First-principles data

Q: What does PBEsol (partly with r2SCAN force constants) + T-matrix and Boltzmann transport give for Pb on Zn's site in wurtzite ZnO (P63mc) (neutral, 1e20 defects/cm³) (remark: the same calculation in r2SCAN missed its lab check; the longest shear waves are probably too slow)?
A: The average rate of phonon scattering by defects at 0.5 THz is 0.21 ns⁻¹ and the average rate of phonon scattering by defects at 1 THz is 14 ns⁻¹.

Task: estimate the rev-vdW-DF2 result for the reaction CH3OH* → CH2OH* + H* on Ru(0001) precovered with 1.9 (MeCp) per nm² (1.59 nm² cell).
Answer: transition-state C–H bond length for the bond being broken 1.46 angstrom, absolute value of the transition-state imaginary frequency, frozen slab 943 cm^-1, q$_{ads}$(TS), net Bader charge -0.20 e and zero-point vibrational energy correction to the forward reaction barrier -0.16 eV

Task: estimate the DD-r2SCAN result for the $\mathrm{N_{i}}$ defect in wurtzite AlN (total magnetization (μB): 2 for q = +1, 1 for q = 0).
Answer: mass-weighted structural difference ΔQ = (Σ m$_i$ ΔR_i²)^½ between charge states +1 and 0 2.06 amu^½ Å and maximum ionic displacement between the +1 and 0 charge states 0.37 angstrom

Task: estimate the rev-vdW-DF2 result for a bilayer of GaSe-type GaInS2 (S-In-Ga-S from the bottom) on SnS2 in AbC CaaC stacking (stacking sequence read from the bottom up, capital letters denote anions, lattice-matched by strain) (remark: not checked against measurements).
Answer: energy relative to AbC AbbA stacking 74.69 meV per unit cell, vertical distance between the nearest atomic planes of adjacent layers 3.662 angstrom and electrostatic potential difference (vacuum above minus vacuum below) 349.6 mV

Q: What does DD-PBE0 on HSE06 geometries give for the $\mathrm{Mg_{Zr}}$–$\mathrm{Ta_{Zr}}$ center in monoclinic ZrO$_2$ (q = 0, S = 1/2, approximately C1 symmetry) (remark: this charge is never the stable one)?
A: The net unpaired spin on all magnesium atoms combined is 0.00 electrons, the net unpaired spin on all oxygen atoms combined is 1.03 electrons, the net unpaired spin on all tantalum atoms combined is 0.00 electrons and the net unpaired spin on all zirconium atoms combined is -0.03 electrons.

Task: estimate the HSE result for the $\mathrm{Ti_{Hf}}$–$\mathrm{Zr_{Hf}}$ center in ferroelectric orthorhombic HfO$_2$ (charge -2, spin 1, about C1 symmetry, nucleus: O with 3 Hf at 2.11 to 2.17 Å and 1 Ti at 2.19 Å, 2.19 Å from the atom with the most spin) (remark: the electron may be partly the host's own).
Answer: p-orbital spin population in the atom's PAW sphere 0.002 electrons

Q: What does RPA on r2SCAN's orbitals give for an extra Al atom in amorphous La2Hf2O7 (charge +3, mean over cells) (remark: not checked against measurements; a learned potential made the glass; a lower path may be missing; from 1 of 2 cells)?
A: The correction to the r2SCAN migration barrier, 10 Å from the minimum-energy site is 0.12 eV.

Q: What does r2SCAN on r2SCAN+rVV10 geometries give for the reaction Ti-O + NH3 → Ti-NH2 + H-O of one molecule with one Ti-O bond in non-crystalline TiSi$_2$O$_6$ (representative scissile bond of 1.79 Å, attacked Ti center 5-fold coordinated by O, departing O 2-fold by Ti with a bond angle of 120°) (remark: barely checked against measurements; a learned potential made the glass; other bonds change too; probably about 0.2 eV too low, to judge by coupled cluster on molecules; the search is unsure in glasses with a metal; the attacked bond doesn't fully break; a higher saddle may lie on the way)?
A: The energy barrier relative to the most stable pre-reaction complex at the bond is 1.66 eV.

Task: estimate the r2SCAN+rVV10 result for layered hexagonal (held flat) AlN with Zn on 25% of the cation sites and Sn on 25% of the cation sites (stress-free, one quasi-random Al24Zn12Sn12N48 cell) (remark: the same calculation in HSE06 missed its lab check).
Answer: calculated band gap E$_g$ (counting any defect levels) 0.6 eV

Q: What does rev-vdW-DF2//r2SCAN+rVV10 give for the reaction AsH2* + H* → AsH* + H2(g) (elimination from an adsorbed fragment; the group's H leaves with the other site's H, and its As atom bonds to that site) at two bonded surface atoms (Al-AsH2 and As-H) on otherwise uncovered (110) surface of AlAs (A = 1.36 nm² per surface cell) (remark: not checked against measurements)?
A: The reaction energy with products at infinite separation is 0.33 eV.

Task: estimate the TASK on r2SCAN geometries result for Br-doped InGaZnO$_4$ (R3m, 1.56% of O sites, 7.7×10²⁰ cm⁻³) (Ga and Zn each in their own layers, supercell of neutral dopants, dopant site with 1 Ga and 3 Zn nearest neighbors, lattice constants from undoped r2SCAN, SOC not included) (remark: not checked against measurements).
Answer: height of the Fermi level above the conduction band bottom for rigid-band doping of the pure crystal to the same free-electron density 0.918 eV and N(E$_F$) of the undoped host with rigid bands filled to the same electron concentration 1.5e+21 per eV per cm³

Q: What does LAK ΔSCF on r2SCAN geometries give for the nearest metal to an H on metal at interstitial H (charge -1) in amorphous gallium-zinc oxide (2:1 Ga:Zn) (remark: not checked against measurements; a learned potential made the glass; some sites include a lasting rearrangement of the glass; most sites probably have a lower form)?
A: The dispersion (1 s.d.) of gallium 2p core-level shifts among the 24 such sites occupied by gallium is 0.35 eV and the dispersion (1 s.d.) of zinc 2p core-level shifts among the 8 such sites occupied by zinc is 0.38 eV.

Q: What does DD-r2SCAN give for Ca on Al's site next to a vacancy of O in alpha-Al2O3 (R-3c) (in its lowest form at each charge) (remark: not checked against measurements)?
A: The P$_{min}$ (q = -1, E$_F$ at VBM), lowest principal value of the elastic dipole tensor P$_{ij}$ (P > 0 for expansion) is 5.8 eV, the P$_2$ (principal elastic dipole components ordered P$_1$ ≤ P$_2$ ≤ P$_3$, positive = expansive), q = -1, E$_F$ = E$_{VBM}$ is 21.7 eV and the largest eigenvalue of the defect force-dipole tensor at charge -1, with the Fermi level at the valence band edge (positive when the defect expands the lattice) is 22.7 eV.

Q: What does r2SCAN+rVV10 give for one H2 molecule in non-crystalline WO$_3$ (most stable location in one simulation box, center-to-nearest-atom distance in undisturbed glass: 2.89 Å, shortest contact: H···O 2.65 Å) (remark: not checked against measurements; a learned potential made the glass; its cells are open ones, with large voids)?
A: The solution energy (relative to the free gas, negative if bound) is -0.12 eV and the ZPE correction to E$_{sol}$ is 0.06 eV.

Task: estimate the HSE result for an O vacancy adjacent to the Si(001)/SiO$_2$ interface in model 3 (1.8 Å deep in the a-SiO$_2$ layer measured from interface 1, bonded to 2 Si) (remark: one site in one model; shallow levels aren't counted).
Answer: thermodynamically stable charge state across the entire band gap of Si 0.00 e

Task: estimate the r2SCAN on r2SCAN+rVV10 geometries result for an O atom (in C6H13O3V; bonded to C and V; accepting an H bond from O) of the adsorbed product of the step O-VO(OiPr)2* + H → O-VO(OiPr)(OCMe2)* + H2 (earlier: VO(OiPr)3 binds at O-H and loses OiPr as iPrOH) on α-cristobalite SiO$_2$(101) surface with 4.9 single silanol groups per nm² (coverage = 0.61/nm2) (remark: the product may have lower forms).
Answer: Bader atomic charge q(O) in the electronic ground state -1.17 e, Bader charge of O with the core hole (hole charge included) -0.71 e and change in adsorbate Bader electron population from the ground state to the core-hole state (overestimates electron transfer) 0.18